First-principles data

silicon (100) surface in the 2×1 reconstruction with one chlorine atom bonded to each dimer atom, Al atom (in CH4Al; bonded to H and C, and to 2 Cl of the surface) of reacted AlHMe2 (split into CH4AlCl (with Cl from the slab, on Cl) and CH3 (on Si)), adsorption density 0.85 nm⁻² / r2SCAN+rVV10 (remark: other products may be lower) / r(Al-H): 1.59 Å / r(Al-C): 1.94 Å / shortest Al–Cl_surf bond distance: 2.12 Å / longest Al–Cl bond length to the surface: 2.50 Å / perpendicular height above the outermost heavy atom of the adsorbate-free substrate: 1.7 Å